Calculated properties

## gaseous aluminium trichloride dimer (Al2Cl6), Al atom (bonded to 4 Cl; one of 2 alike), isolated molecule
all-electron r2SCAN ΔSCF on r2SCAN+rVV10 geometries results
remark: its lab check passed, but lacked some of these elements
Al 2p3/2 CLS relative to Al coordinated to 3 Cl in an isolated AlCl<sub>3</sub> molecule: -0.07 eV